Simulation summary

compound, case, theory, remark, result
bare Ru(0001), "HfI4 adsorbed on a full inhibitor layer of bis(dimethylamino)dimethylsilane (bound by SiMe2(NMe2)2 → SiC6H17N2* + ½ H2; 1.9 per nm²), 1.57 nm² cell", r2SCAN+rVV10, it binds more strongly between the inhibitors, minimum I(molecule)–H(inhibitor) distance 3.11 angstrom; height of the precursor's Hf relative to the undisturbed layer's topmost non-H atom 2.5 angstrom; net Bader charge on the adsorbed molecule -0.09 e
clean Cu(111) surface, "SiH2I2 adsorbed on a full inhibitor layer of butanethiol (bound by BuSH → C4H9S* + ½ H2; 6.1 per nm²), 1.48 nm² supercell", r2SCAN+rVV10, -, minimum I(molecule)–H(inhibitor) distance 3.47 angstrom; height of the precursor's Si relative to the undisturbed layer's topmost non-H atom 3.4 angstrom; net Bader charge on the adsorbed molecule 0.02 e
amorphous HfO₂ surface with an OH density of 6.7 nm⁻², "HfI4 adsorbed on a full inhibitor layer of acetylacetone (enol) (bound by Hacac + OH* → C5H7O2* + H2O; 3.3 per nm²), 1.19 nm² supercell", r2SCAN+rVV10, "one patch of a glass that a learned potential made; the adsorbed precursor has a lower state, perhaps behind a barrier", minimum I(molecule)–H(inhibitor) distance 3.11 angstrom; height of the precursor's Hf relative to the undisturbed layer's topmost non-H atom 2.3 angstrom; net Bader charge on the adsorbed molecule 0.03 e